Within r2SCAN on r2SCAN+rVV10 geometries, an N atom (in C4H12N2Si; bonded to 2 C and Si) of reacted SiH2(NMe2)2 (split into C4H12N2Si (on Ir and O), H (on O) and H (on Ir)) on (2×2) phase of fcc-site O on Ir(111) at 1/4 ML coverage (surface coverage 0.98 nm⁻²) (remark: other products may be lower) is found to have a Bader charge of N (ground state) of -1.57 e, a Bader charge of N (with the core hole, counting its charge) of -1.33 e and an adsorbate's gain of Bader electrons with the core hole (which overstates the charge transfer) of 0.64.

A surface N atom (bonded to 3 Ga, and to O of the adsorbate; 0.1 Å below the adsorbate-free surface's top heavy atom) beside reacted RuO4 (split into O3Ru (on Ga and N) and O (on Ga)) on bare GaN (10-10) substrate (surface coverage 1.01 nm⁻²) was studied in r2SCAN on r2SCAN+rVV10 geometries (remark: other products may be lower; less sure, as electrons probably drifted into a level that the hole pulls down), where its Bader charge of N (with the core hole, counting its charge) equals -0.82 e.

An N atom (bonded to 2 C and Si, and to In of the surface) of intact adsorbed SiMe2(NMe2)2 on bare InP(110) (coverage 0.68 per nm²) was studied in r2SCAN on r2SCAN+rVV10 geometries, where its Bader charge of N (ground state) equals -1.47 e, its Bader charge of N (with the core hole, counting its charge) equals -1.31 e and its adsorbate's gain of Bader electrons with the core hole (which overstates the charge transfer) equals 0.22.

Within r2SCAN on r2SCAN+rVV10 geometries, an N atom (in NH; bonded to H, and to C and Si of the surface) of reacted atomic N (turned into CH3N (with CH3 from the slab, on Si)) on am-SiO2 with a surface concentration of 4.1 Si-CH3 moieties per nm² (surface coverage 0.69 nm⁻²) (remark: one small patch, and a learned potential made the glass; other products may be lower) is found to have a Bader charge of N (ground state) of -1.62 e, a Bader charge of N (with the core hole, counting its charge) of -1.39 e, a local spin moment of N (ground state) of 0.11 μB, a local spin moment of N (with the core hole) of 0.06 μB and an adsorbate's gain of Bader electrons with the core hole (which overstates the charge transfer) of 0.49.

An N atom (bonded to C and Ta) of intact adsorbed Ta(NtBu)(NEt2)3 on bare Si(100), with buckled dimers (p(2×2)) (coverage 0.42 per nm²) was studied in r2SCAN on r2SCAN+rVV10 geometries (remark: at best metastable, as a reacted form is lower), where its Bader charge of N (ground state) equals -1.18 e, its Bader charge of N (with the core hole, counting its charge) equals -1.10 e and its adsorbate's gain of Bader electrons with the core hole (which overstates the charge transfer) equals 0.37.

Interstitial Ir in beta-Si3N4 (P63/m) (charge -3) was studied in DFT (r2SCAN), where its Bader charge of N (mean over 2 atoms 2.9 Å from the defect's centre) equals -2.28 e, its Bader charge of N (mean over 2 atoms 3.0 Å from the defect's centre) equals -2.29 e, its Bader charge of Si (one atom 3.2 Å from the defect's centre) equals 3.07 e, its Bader charge of N (mean over 2 atoms 3.2 Å from the defect's centre) equals -2.32 e, its Bader charge of Si (one atom 3.3 Å from the defect's centre) equals 3.07 e and its Bader charge of N (mean over 3 atoms 4.1 Å from the defect's centre) equals -2.28 e.

The complex formed by O substituting for N and a N antisite on the B site (O_{N}–N_{B}) in hexagonal boron nitride (at the measured lattice, charge +1, atom: N with 2 N at 1.32 Å, part of the defect) was studied in DFT (r2SCAN), where its Bader charge of N (ground state) equals 0.05 e.

An N atom (in C2H6N; bonded to 2 C, and to Ge of the surface) of the adsorbed product of the step Hf(NMe2)3* → Hf(NMe2)2* + NMe2* (earlier: Hf(NMe2)4 dissociates at its bond to NMe2) on clean Ge(100)-p(2×2) surface with asymmetric dimers (surface coverage 0.78 nm⁻²) was studied in r2SCAN on r2SCAN+rVV10 geometries (remark: the product may have lower forms), where its Bader charge of N (ground state) equals -1.24 e, its Bader charge of N (with the core hole, counting its charge) equals -1.20 e and its adsorbate's gain of Bader electrons with the core hole (which overstates the charge transfer) equals 0.32.

Within r2SCAN on r2SCAN+rVV10 geometries, an N atom (in C8H24N4Ta; bonded to 2 C and Ta; accepting an H bond from O; one of 4 alike) of the adsorbed product of the step O-H* + Ta(NMe2)5 → O-Ta(NMe2)4* + HNMe2 on hydroxyl-covered hexagonal La2O3(0001) bearing 10.0 OH groups per square nanometer (surface coverage 0.83 nm⁻²) (remark: one of several forms of this termination; the surface is metastable, as it has a lower form; the product may have lower forms) is found to have a Bader charge of N (ground state) of -1.27 e and a range of the initial-state N 1s shifts over the like atoms (highest less lowest) of 0.21 eV.